Calculations on Br elimination from adsorbed SiBrI3 to adsorbed SiI3 on Si-terminated ZrSi2(021) (lattice axes c < a < b) with harmonic transition-state theory on RPBE//rev-vdW-DF2 (remark: an adsorbed state has a lower form, perhaps behind a barrier; the surface itself rearranges; only an estimate, as no saddle converged; the reactant is unbound in this method, so this means little) yield a decadic logarithm of the forward rate coefficient in s⁻¹ at 200 °C of 6.9, a decadic logarithm of the forward rate coefficient in s⁻¹ at 300 °C of 7.8 and a decadic logarithm of the forward rate coefficient in s⁻¹ at 400 °C of 8.3.
Calculations on the band of the antisymmetric deformation of CH3 bonded to N (mixed with the umbrella of CH3 bonded to N; the higher in wavenumber of 2 such; 2 modes per cell) at the reacting site before the step SiMe3* → SiMe2* + Me* (earlier: SiMe3(NMe2) dissociates at its bond to NMe2) on bare Ru(0001) (1.0 nm² cell) with rev-vdW-DF2 (remark: not checked against measurements) yield a surface-normal component of the infrared intensity per cell of 2.7 km/mol.
With r2SCAN+rVV10, we obtain for the ligand transfer F* + HCOOH → HCOO* + HF, which hands HCOO to a top Ga atom (originally bonded to 5 F) on GaF3(01-12), fivefold site (surface unit cell of 2.01 nm²) a Bader charge on the reacting F atom in the transition state of -0.74 e and a Bader charge on the reacting H atom in the transition state of 0.73 e.
With DFT-r2SCAN, we obtain for an O atom (bonded to 2 Ga and 2 Zn; 2.93 Å from the defect) at interstitial H (charge -1; as a hydroxyl; nearest metals Ga at 2.5 Å, Zn at 2.6 Å, Ga at 2.7 Å, Zn at 2.7 Å and Zn at 2.7 Å) in amorphous gallium-zinc oxide (1:2 Ga:Zn) (remark: not checked against measurements; a learned potential made the glass; metals trap two of the electrons, and in HSE06 such forms are almost never as stable as charge +1; without the cell's charged background, about 0.2 eV higher per unit of positive charge; with the core hole its sign may differ) an O 1s binding energy shift without final-state effects, relative to the O average in the defect-free film of 0.51 eV and a defect-induced initial-state shift in the O 1s binding energy of the same atom of 0.01 eV.
Calculations on gaseous Ag(MeCp)⁺ (doublet, cation of: (methylcyclopentadienyl)silver) with ωB97X-D3(BJ) yield a Hirshfeld charge q(Ag) of 0.61 e, a Hirshfeld charge on the MeCp ligand of 0.39 e, a Hirshfeld spin density on Ag of 0.02 and a Hirshfeld spin on the C₅H₄Me ligand of 0.98.
Calculations on the beryllium–boron complex (Be_i–B_Ga) in alpha-GaN (in the q = +2 charge state) with DFT-r2SCAN (remark: such values missed their lab check, which had only other elements) yield a Ga 2p binding-energy shift from the defect-free crystal in the initial-state approximation (average of 2 atoms 2.9 Å from the defect center) of 1.48 eV, a Ga 2p binding-energy shift from the defect-free crystal in the initial-state approximation (average of 2 atoms 3.1 Å from the defect center) of 1.06 eV, an initial-state Ga 2p BE shift vs. pristine bulk (one atom, 3.2 Å from defect center) of 0.91 eV, an initial-state Ga 2p BE shift vs. pristine bulk (one atom, 3.5 Å from defect center) of 0.92 eV and a Ga 2p binding-energy shift from the defect-free crystal in the initial-state approximation (average of 2 atoms 3.6 Å from the defect center) of 0.76 eV.
With r2SCAN on HSE06 geometries, we obtain for the zirconium–zirconium complex (Zr_Si–Zr_Si) in α-quartz SiO2 (charge +1, spin 1/2, about C1 symmetry, nucleus: Zr with 4 O at 1.91 to 2.10 Å, part of the defect, 2.1 Å from the atom with the most spin) (remark: the isotropic part lacks core polarization; in a test radical the isotropic part was over 25% off the all-electron value) an axial hyperfine parameter b of ⁹¹Zr (defined by A∥ = a + 2b) of -4.68 MHz.
With r2SCAN with half a core hole, we obtain for a hydroxyl's O at interstitial H (charge +1) in amorphous In-Zn oxide (In:Zn = 2:1) (remark: such values missed their lab check; a learned potential made the glass; some sites aren't minima in HSE06; some sites include a lasting rearrangement of the glass) an O K-edge NEXAFS centroid shift scatter (1σ, N = 32 sites) of 0.22 eV, a shift of the O K-edge absorption centroid relative to the same atom without the defect, mean over the 5 sites bonded to 2 In of 1.48 eV, a site-averaged oxygen K-edge X-ray absorption centroid shift (10 sites bonded to 2 indium and 1 zinc atoms, each referenced to the same atom without the defect) of 1.54 eV, a shift of the O K-edge absorption centroid relative to the same atom without the defect, mean over the 10 sites bonded to 3 In of 1.45 eV, a site-averaged oxygen K-edge X-ray absorption centroid shift (3 sites bonded to 1 indium and 1 zinc atoms, each referenced to the same atom without the defect) of 1.79 eV and a site-averaged oxygen K-edge X-ray absorption centroid shift (4 sites bonded to 1 indium and 2 zinc atoms, each referenced to the same atom without the defect) of 1.34 eV.